First-principles data

[vdW-DF2] ScOs2 (P63/mmc): spin moment of Os = 0.00 μB
[PBE+D3] OsO2 (P42/mnm): spin moment of Os = 0.00 μB